At the rev-vdW-DF2 level, RuO4 adsorbed on θ-TaN(0001), with a full layer of NH in the places of the next N (coverage 1.12 per nm², intact) (remark: an idealized termination; a bond of the surface opens) shows a shortest bond from adsorbate O to surface Ta of 1.96 Å.